First-principles data

Formula; Symmetry; System; Theory; Remark; Result
NbMoTe4; -; sheet; r²SCAN; -; work function 4.99 eV
W3MoSi8; C2/m; at 5 GPa; GGA-PBEsol; -; density of states within about 0.4 eV of the Fermi level 0.121 states/eV per atom
Pb2MgMoO6; Fm-3m; -; HSE06@PBE; -; calculated smallest direct gap 3.611 eV
hexagonal PrNi2Si3; P6/mmm; -; GGA-PBEsol; -; energy of formation -0.71 eV per atom
B2 IrAl; Pm-3m; at 1.5 GPa; DFT-LDA; doubtful; density of states within about 0.2 eV of the Fermi level 0.275 states/eV per atom
Si8C7Ge; Pm; +2.4% uniaxial strain along [001], other dimensions held; PET-OMAD-S (machine-learned potential); -; "energy relative to the unstrained cell 8.295 meV/atom; uniaxial stress, positive in tension 9.368 GPa"
CoRuAl2; P4/mmm; -1.5% uniaxial strain along [001]; r²SCAN; -; calculated band gap 0.00 eV
BaAu4P2; R-3m; -; MACE-MPA-0 (machine-learned potential); -; volume 21.6 Å³ per atom